Simulation summary

AuCuKFrTe2 [P3m1]
functional: PET-MAD-S 1.6 (machine-learned potential)
remark: without LO-TO splitting
ω_max(Γ): 143 1/cm

Ta3W2Nb [Cmmm]
functional: PET-OMat-S (machine-learned potential)
remark: without LO-TO splitting
ω_max(Γ): 210 1/cm

CsNaLiNiO2 [I-4m2]
functional: PBEsol
remark: without LO-TO splitting
ω_max(Γ): 631 1/cm

Ga5NiMoTa [Pmm2]
functional: SevenNet-l3i5 (machine-learned potential)
remark: without LO-TO splitting
ω_max(Γ): 222 1/cm

AlFe2Ta [P4/mmm]
functional: PET-OMat-S (machine-learned potential)
remark: without LO-TO splitting
ω_max(Γ): 373 1/cm

Al5Ti4Rh [P4/mmm]
functional: BEEF-vdW
remark: without LO-TO splitting
ω_max(Γ): 345 1/cm

Ga2InZn3Pt8Ti2 [I4/mmm]
functional: PET-OMat-S (machine-learned potential)
remark: without LO-TO splitting
ω_max(Γ): 254 1/cm

AlPt7 [Fm-3m]
functional: PBEsol
remark: without LO-TO splitting
ω_max(Γ): 213 1/cm